Calculated properties

Compound	Case	Method	Remark	Energy relative to the wurtzite-type (B4) structure [meV per formula unit]
sphalerite-structure GaN:Cr (16.7 at.% of cations)	stress-free, one quasi-random Ga40Cr8N48 cell	PBEsol	not checked against measurements; a structure has almost no gap, so the k-mesh may be too coarse	-14.3
zb-GaN:Be,Si with Be on 25% and Si on 25% of cation sites	stress-free, one quasi-random Ga24Be12Si12N48 cell	r2SCAN	not checked against measurements	-14.7
zb-AlN:In,Y with In on 16.7% and Y on 16.7% of cation sites	stress-free, one quasi-random Al32In8Y8N48 cell	PBEsol	not checked against measurements	44.5
zb-AlN:Ga,Y with Ga on 4.17% and Y on 4.17% of cation sites	stress-free, one quasi-random Al44Ga2Y2N48 cell	HSE06 on r2SCAN+rVV10 geometries	not checked against measurements	55.9
layered hexagonal (held flat) Al0.75Sc0.25N with Zn on 2.08% of the cation sites and Hf on 2.08% of the cation sites	stress-free, one quasi-random Al34Sc12HfZnN48 cell	LDA	not checked against measurements	65.5
Zn0.67Mg0.33O, layered hexagonal, buckling suppressed by constraint, Sc dopant on 4.17% and compensating V_cation on 2.08% of cation sites	stress-free, one quasi-random Zn29Mg16Sc2O48 cell	LDA	not checked against measurements	16.7
cubic rocksalt (B1) Al0.75Sc0.25N with calcium and silicon substituting 2.08% and 2.08% of the cations, respectively	stress-free, one quasi-random Al34Sc12SiCaN48 cell	HSE06 on r2SCAN+rVV10 geometries	the same calculation in r2SCAN+rVV10 missed its lab check	186.8
rock salt Al0.67Sc0.33N with C on 2.08% of the anion sites and O on 2.08% of the anion sites	stress-free, one quasi-random Al32Sc16CN46O cell	r2SCAN+rVV10	this method missed its lab check	108.6
zb-GaN:Li,Si with Li on 4.17% and Si on 8.33% of cation sites	stress-free, one quasi-random Ga42Si4Li2N48 cell	r2SCAN	not checked against measurements	41.6
rock salt Al0.67Sc0.33N with C on 4.17% of the anion sites and O on 4.17% of the anion sites	stress-free, one quasi-random Al32Sc16C2N44O2 cell	r2SCAN	the same calculation in r2SCAN+rVV10 missed its lab check	161.9
zinc blende ZnS with Cd on 41.7% of the cation sites	stress-free, one quasi-random Zn28Cd20S48 cell	HSE06 on r2SCAN+rVV10 geometries	not checked against measurements	-4.0
cubic rocksalt (B1) GaN with beryllium and germanium substituting 16.7% and 16.7% of the cations, respectively	stress-free, one quasi-random Ga32Be8Ge8N48 cell	HSE06 on r2SCAN+rVV10 geometries	the same calculation in r2SCAN+rVV10 missed its lab check	913.6
layered hexagonal AlN alloyed with Be and Ti (8.33% and 8.33% of the cation sublattice, respectively), flat layers imposed	stress-free, one quasi-random Al40Be4Ti4N48 cell	HSE06 on r2SCAN+rVV10 geometries	not checked against measurements	158.1
cubic rocksalt (B1) AlN with calcium and germanium substituting 16.7% and 16.7% of the cations, respectively	stress-free, one quasi-random Al32Ca8Ge8N48 cell	HSE06 on r2SCAN+rVV10 geometries	the same calculation in r2SCAN+rVV10 missed its lab check	444.3
layered hexagonal AlN alloyed with Sr and Sn (8.33% and 8.33% of the cation sublattice, respectively), flat layers imposed	stress-free, one quasi-random Al40Sr4Sn4N48 cell	LDA	not checked against measurements	265.4
cubic (B1) Zn0.67Mg0.33O with 4.17% Li on the cation sublattice and 2.08% compensating vacancies on the O sublattice	stress-free, one quasi-random Zn30Mg16Li2O47 cell	LDA	the same calculation in r2SCAN+rVV10 missed its lab check	14.6